- Sr4AgPtPd6Al8 in I-42m: r2SCAN DOS within ~0.4 eV of EF 0.472 states/eV per atom, ΔE_mix vs. P-4m2 Sr2PtPd3Al4 and P-4m2 Sr2AgPd3Al4 -0.616 meV/atom
- monoclinic Co3Ni7 in No. 12, neutral vacant Co site (VCo) (next to 12 Ni), 30 atoms per supercell: PBEsol DOS within ~0.4 eV of EF 1.247 states/eV per atom, spin polarization ratio near the Fermi energy -67.53 %, total magnetic moment per cell 27.18 μ_B, largest on-site spin moment 1.767 μ_B
- triclinic ordered Ge2.5Si1.5C3 in No. 1: PBEsol DOS within ~0.4 eV of EF 0.113 states/eV per atom
- monoclinic TiAu4 in No. 12, Ni on the Au site (NiAu), 1 out of 24: HSE06 DOS within ~0.4 eV of EF 0.284 states/eV per atom
- Ti3TaC2N2 in R-3m, Zr substituting for Ta, 1 in 4: HSE06 DOS within ~0.4 eV of EF 0.288 states/eV per atom
- MgScCuZn in F-43m, neutral Mg-on-Cu antisite, 32-atom cell: r2SCAN DOS within ~0.4 eV of EF 0.447 states/eV per atom
- orthorhombic YHfNi2Al4 in No. 38, neutral Al-on-Hf antisite (AlHf), 32 atoms per supercell: HSE06 DOS within ~0.4 eV of EF 0.264 states/eV per atom
- CaRh2GaSi in I4mm, Zn substituting for Si, 1 in 5: PBEsol DOS within ~0.4 eV of EF 0.408 states/eV per atom
- orthorhombic Ti3AuC in No. 63, neutral Ti-on-Au antisite (TiAu), 30 atoms per supercell: HSEsol DOS within ~0.4 eV of EF 0.543 states/eV per atom
- RuO2 in P42/mnm: r²SCAN+D3(BJ)-ATM DOS within ~0.4 eV of EF 0.617 states/eV per atom
- tetragonal Zr3S in No. 82: PBEsol DOS within ~0.4 eV of EF 0.808 states/eV per atom, modulus of rigidity (Hill average) 58.61 GPa, Hill Young's modulus EH 152.6 GPa, elastic stiffness coefficient c11 200.1 GPa, elastic stiffness coefficient c12 101.4 GPa, elastic stiffness coefficient c13 80.10 GPa
- tetragonal MnPd6Bi in No. 123: PBEsol DOS within ~0.4 eV of EF 0.675 states/eV per atom, spin polarization ratio near the Fermi energy 10.28 %, largest on-site spin moment 3.900 μ_B
- hexagonal RuIr3 in No. 194: LDA DOS within ~0.4 eV of EF 1.084 states/eV per atom
- Mn2Fe4PdPtCo4 in C2/m: rMS-RPBEl DOS within ~0.4 eV of EF 0.595 states/eV per atom, spin polarization ratio near the Fermi energy -48.54 %, largest on-site spin moment 3.750 μ_B
- tetragonal Mg4La5Al in No. 123, neutral Al-on-Mg antisite (AlMg) (14-fold site), 40 atoms per supercell: HSE06 DOS within ~0.4 eV of EF 0.786 states/eV per atom
- triclinic Ca4Cu in No. 2, neutral vacant Ca site (VCa) (7-fold site), 30 atoms per supercell: vdW-DF3-opt2 DOS within ~0.4 eV of EF 0.996 states/eV per atom
- tetragonal ZrTa2C3 in No. 139, neutral vacant Zr site (VZr), 30 atoms per supercell: r2SCAN DOS within ~0.4 eV of EF 0.246 states/eV per atom
- tetragonal Ti2In5 in No. 127, Zr on the Ti site (ZrTi), 1 out of 8: HSE03 DOS within ~0.4 eV of EF 0.536 states/eV per atom
- monoclinic Ca3Sc2HfAs6 in No. 12, neutral Hf-on-As antisite (HfAs) (site 2 of 2), 36 atoms per supercell: r²SCAN+rVV10 DOS within ~0.4 eV of EF 0.220 states/eV per atom
- tetragonal BaSrMn2O5 in No. 123: PBEsol (remark: not the ground state) DOS within ~0.4 eV of EF 0.273 states/eV per atom, spin polarization ratio near the Fermi energy 30.46 %, largest on-site spin moment 3.190 μ_B
- triclinic Pd5Se2 in No. 2, I on the Se site (ISe), 1 out of 8: optB88-vdW DOS within ~0.4 eV of EF 0.655 states/eV per atom
- SrLa2InN in P2/m: HISS DOS within ~0.4 eV of EF 0.324 states/eV per atom
- tetragonal Ru5Sn7 in No. 107, In on the Sn site (InSn) (site 3 of 3), 1 out of 21: TASK DOS within ~0.4 eV of EF 0.611 states/eV per atom
- monoclinic ordered HfTe1.5Se2.5 in No. 6: r²SCAN-L DOS within ~0.4 eV of EF 0.151 states/eV per atom, ΔE_mix vs. P4/mcc HfTe4 and P4/mcc HfSe4 -1.835 meV/atom
- orthorhombic IrWO5 in No. 38, neutral W-on-Ir antisite (WIr), 28 atoms per supercell: MS0 DOS within ~0.4 eV of EF 0.309 states/eV per atom
- orthorhombic Sr2AuGe3 in No. 69, Zn on the Au site (ZnAu), 1 out of 4: HISS DOS within ~0.4 eV of EF 0.187 states/eV per atom
- YNb2Al4 in I4/mmm: PBEsol (remark: doubtful: the average over energy may be far from the value at the Fermi level itself, and can even change the other way) DOS within ~0.4 eV of EF 0.607 states/eV per atom
- orthorhombic ScTeSe in No. 63, P on the Te site (PTe), x_P = 12.5%: HSE06 DOS within ~0.4 eV of EF 0.113 states/eV per atom
- Hf2Pd3In in P-3m1, Al substituting for In, 1 in 6: PBEsol DOS within ~0.4 eV of EF 0.643 states/eV per atom
- rhombohedral Sc4IrNi2 in No. 166, neutral interstitial H (H_i), 28 atoms per supercell: rMS-RPBEl DOS within ~0.4 eV of EF 0.555 states/eV per atom
- orthorhombic Sr2Ni3 in No. 64: LDA DOS within ~0.4 eV of EF 0.757 states/eV per atom
- L12 Fe3Ga in No. 221, Pd on the Fe site (PdFe), 1 out of 24: mBEEF DOS within ~0.4 eV of EF 0.452 states/eV per atom, spin polarization ratio near the Fermi energy -49.37 %, total magnetic moment per cell 56.04 μ_B, largest on-site spin moment 2.572 μ_B